Simulation summary

[MS2] YNiAuZn [R3m]: density of states within about 0.2 eV of the Fermi energy = 0.565 states/eV per atom, average vF = 5.349 10⁵ m/s
[hybrid DFT (HSE06)] BaPt₃ intermetallic [R3̄m, No. 166], uniaxial strain ε = -1.5% along [112̄0]: density of states within about 0.2 eV of the Fermi energy = 0.305 states/eV per atom, average vF = 7.919 10⁵ m/s, strain energy = 4.908 meV atom⁻¹, longitudinal stress in uniaxial tension (+) or compression (−) = -4.167 GPa
[SevenNet-l3i5 (machine-learned potential)] Ru4Al3In9 [P1], +2.4% biaxial strain in the (001) plane, other dimensions held (remark: without LO-TO splitting): highest-frequency Γ mode without LO–TO splitting = 314 cm-1
[hybrid DFT (HSE06)] Ti₂CuAl₉ intermetallic [P3̄m1, No. 164]: elastic constant C33 = 194.8 GPa, elastic constant C44 = 55.55 GPa, Hill-averaged Poisson ratio = 0.240, polycrystalline P-wave velocity = 7.429 km s⁻¹, speed of sound (shear waves, polycrystal) = 4.348 km s⁻¹, elastic-constant Debye temperature TD = 575.9 K